formula, theory, optical dielectric constant ε∞ calculated with HSE06
chalcopyrite lithium gallium telluride, "HSE06, on the structure from r²SCAN", 6.39